Simulation summary

Hf<sub>4</sub>RuZn<sub>3</sub> (P4/mmm), (1 1 0) facet, 9.2 Å film / HSE06 hybrid DFT / density of states within about 0.2 eV of the Fermi energy: 0.584 states/eV per atom
RuPdGaAl (F-43m), tin replacing gallium, 1 in 8 / OFR2 / density of states within about 0.4 eV of the Fermi energy: 0.412 states/eV per atom